{"formula": "HfMo15C8", "sg": "P1", "xc": "r2SCAN meta-GGA", "volume [Å³/atom]": 12.6}
{"formula": "Li6Ba2MgO6", "sg": "R-3", "xc": "r2SCAN meta-GGA", "density [g/cm³]": 3.84, "energy above competing phases [meV/atom]": 97, "cohesive energy [eV/atom]": 4.38}
{"formula": "Fe4SnSe9", "sg": "P-1", "xc": "r²SCAN+rVV10", "volume [Å³/atom]": 17.8}
{"formula": "Bi8In3IrTa3SbO28", "sg": "P1", "xc": "HSE06 hybrid DFT", "calculated least direct gap [eV]": 2.41, "calculated band gap with spin-orbit coupling [eV]": 1.87, "density [g/cm³]": 8.86, "energy above competing phases [meV/atom]": 19}
{"formula": "Ta7WSi16", "sg": "F222", "case": "(013) surface", "xc": "r2SCAN meta-GGA", "work function [eV]": 4.43}
{"formula": "Li2Cr2O7", "sg": "C2/c", "xc": "r2SCAN meta-GGA", "electronic permittivity by r2SCAN": 3.29}
{"formula": "ZnAl4As4Te", "sg": "I-4", "xc": "r2SCAN meta-GGA", "volume [Å³/atom]": 24.0}
{"formula": "Sc6Hf2N7", "sg": "P-3m1", "xc": "r2SCAN meta-GGA", "bulk modulus [GPa]": 205}
{"formula": "Fe3Ga4", "sg": "C2/m", "xc": "r2SCAN meta-GGA", "bulk modulus [GPa]": 125}
{"formula": "BaGaAsO", "sg": "Cmcm", "xc": "r²SCAN+rVV10", "density [g/cm³]": 5.93, "energy above competing phases [meV/atom]": 91, "cohesive energy [eV/atom]": 4.48}
{"formula": "Ni3Al4O9", "sg": "P-1", "xc": "r2SCAN meta-GGA", "largest atomic moment [μB]": 1.63, "magnetisation [T]": 0.00, "lead of parallel spins over the best other order [meV per magnetic atom]": -77}
{"formula": "Co7Al4Te2", "sg": "P4mm", "xc": "r2SCAN meta-GGA", "shear modulus [GPa]": 76, "Young's modulus [GPa]": 183}
{"formula": "Bi3TeS2", "sg": "P-3m1", "xc": "r²SCAN+rVV10", "bulk modulus [GPa]": 33}
{"formula": "K2PaSbO6", "sg": "Fm-3m", "xc": "r2SCAN meta-GGA", "density [g/cm³]": 6.07, "energy above competing phases [meV/atom]": -30, "cohesive energy [eV/atom]": 5.37}
{"formula": "KSc3O5", "sg": "Pnma", "xc": "r²SCAN+rVV10", "net moment [μB/atom]": 0.00}
{"formula": "TiMo3N3", "sg": "Pm-3m", "xc": "a learned potential, on a structure that the potential relaxed and DFT didn't", "volume by a learned potential, on a structure that it relaxed and DFT didn't [Å³ per atom]": 10.65, "formation energy by a learned potential, on a structure that it relaxed and DFT didn't [eV per atom]": -0.724, "energy above rivals by a learned potential, on a structure that it relaxed and DFT didn't [meV per atom]": 50}
{"formula": "TiNbSnB3", "sg": "P-6m2", "xc": "r2SCAN meta-GGA", "energy of formation [eV/atom]": -0.72}
{"formula": "Co15RuAl15B", "sg": "Pc", "xc": "r2SCAN meta-GGA", "largest atomic moment [μB]": 0.74, "magnetisation [T]": 0.00, "size of the spin polarisation at Fermi level [%]": 0.00}
{"formula": "L12 YIn3", "xc": "r2SCAN meta-GGA", "shear modulus [GPa]": 28, "Young's modulus [GPa]": 72}
{"formula": "Na3TlLa4Se8", "sg": "R-3m", "xc": "r²SCAN+rVV10", "bulk modulus [GPa]": 38}
{"formula": "Cs2Y2S3", "sg": "R-3m", "xc": "rev-vdW-DF2", "energy of formation [eV/atom]": -1.71}
{"formula": "Ta3InC2S2", "sg": "R-3m", "xc": "r2SCAN meta-GGA", "volume [Å³/atom]": 15.6}
{"formula": "lutetium sesquiselenide (Lu2Se3)", "sg": "C2/m", "xc": "r²SCAN+D4", "energy of formation [eV/atom]": -2.05}
{"formula": "LiSrBiMoO6", "sg": "P21/m", "xc": "HSE06 hybrid DFT", "calculated band gap [eV]": 3.96}